Calculated properties

Calculations on orthorhombic Fe$_2$MnF$_8$(100) surface (space group Cmmm, no. 65) with r2SCAN+U yield an ionization potential of 5.3 eV. Calculations on cubic MoF$_3$(100) surface (space group Pm$\bar{3}$m, no. 221) with r2SCAN+U yield an ionization potential of 6.9 eV. Calculations on orthorhombic Cr$_2$NaOF$_5$(100) surface (space group Pmc2$_1$, no. 26) with r2SCAN+U yield an ionization potential of 7.9 eV. With r2SCAN meta-GGA, we obtain for monoclinic BeCN$_2$(001) surface (space group P2$_1$/c, no. 14) an ionization potential of 5.9 eV. With r2SCAN meta-GGA, we obtain for cubic V$_3$O$_4$(100) surface (space group I4$_1$32, no. 214) an ionization potential of 3.2 eV. With r2SCAN meta-GGA, we obtain for tetragonal SnIn$_2$Te(110) surface (space group I$\bar{4}$2d, no. 122) an ionization potential of 4.7 eV. Calculations on trigonal Gd$_2$La$_6$O$_{11}$(0001) surface (space group P$\bar{3}$m1, no. 164) with r2SCAN meta-GGA yield an ionization potential of 3.9 eV. Calculations on the (111) surface of Li8O(SO4)3 (space group Fm-3c) with r2SCAN meta-GGA yield an ionization potential of 6.1 eV. Calculations on the (001) surface of Mn2MoO5 (space group I41/amd) with r2SCAN meta-GGA yield an ionization potential of 4.3 eV. With r2SCAN meta-GGA, we obtain for the (011) surface of BeGeO3 (space group Cmcm) an ionization potential of 7.1 eV. With r2SCAN+D4, we obtain for tetradymite-type Sb$_2$Te$_2$Se(0001) surface an ionization potential of 5.0 eV. Calculations on monoclinic BeNa$_2$O$_2$(011) surface (space group P2$_1$/c, no. 14) with r2SCAN meta-GGA yield an ionization potential of 3.7 eV. With r2SCAN+rVV10, we obtain for the (001) surface of AgSbSe (space group Pbca) an ionization potential of 5.2 eV. With r2SCAN meta-GGA, we obtain for monoclinic Be$_5$CaP$_4$(201) surface (space group P2/m, no. 10) an ionization potential of 4.2 eV. With r2SCAN meta-GGA, we obtain for tetragonal SiCO$_4$(100) surface (space group I$\bar{4}$, no. 82) an ionization potential of 8.6 eV. Calculations on cubic ZrRaF$_6$(100) surface (space group Fm$\bar{3}$m, no. 225) with r2SCAN meta-GGA yield an ionization potential of 9.2 eV. Calculations on rhombohedral BiLiSe$_2$(10$\bar{1}$4) surface (space group R$\bar{3}$m, no. 166) with r2SCAN+rVV10 yield an ionization potential of 5.0 eV. With r2SCAN meta-GGA, we obtain for hexagonal Be$_{19}$SiO$_2$N$_{10}$(10$\bar{1}$0) surface (space group P6$_3$/mmc, no. 194) an ionization potential of 4.5 eV. With r2SCAN+rVV10, we obtain for the (0001) surface of InZr3F13 (space group P-3m1) an ionization potential of 6.3 eV. With r2SCAN+rVV10, we obtain for tetragonal Ga$_3$CuP$_2$S$_2$(001) surface (space group P$\bar{4}$m2, no. 115) an ionization potential of 6.1 eV. With r2SCAN+rVV10, we obtain for the (101) surface of CoO(OH) (space group Pnma) (no spin) an ionization potential of 5.2 eV. With r2SCAN meta-GGA, we obtain for β-Ge$_3$N$_4$(11$\bar{2}$0) surface an ionization potential of 5.4 eV. Calculations on fluorite-type SrBr$_2$(111) surface with r2SCAN meta-GGA yield an ionization potential of 7.1 eV. With r2SCAN meta-GGA, we obtain for orthorhombic Ca$_2$PN$_3$(010) surface (space group Cmce, no. 64) an ionization potential of 2.3 eV. Calculations on the (100) surface of PdTe2O5 (space group C2/c) with r2SCAN+rVV10 yield an ionization potential of 4.7 eV. With r2SCAN meta-GGA, we obtain for cubic SrO$_2$(100) surface (space group Pa$\bar{3}$, no. 205) an ionization potential of 3.0 eV. Calculations on orthorhombic MnSeO$_3$(001) surface (space group Pnma, no. 62) with r2SCAN+U yield an ionization potential of 6.0 eV. With r2SCAN+rVV10, we obtain for monoclinic As$_2$O$_3$(010) surface (space group Cc, no. 9) an ionization potential of 6.2 eV. Calculations on the (100) surface of MnO (space group P42/mnm) with r2SCAN+U yield an ionization potential of 4.4 eV. With r2SCAN meta-GGA, we obtain for orthorhombic Nb$_2$TaN$_5$(110) surface (space group Cmcm, no. 63) an ionization potential of 5.8 eV. With r2SCAN+U, we obtain for the (100) surface of CaMnSiO5 (space group C2/c) an ionization potential of 6.9 eV. Calculations on monoclinic GeO$_2$(100) surface (space group C2/m, no. 12) with r2SCAN meta-GGA yield an ionization potential of 8.8 eV.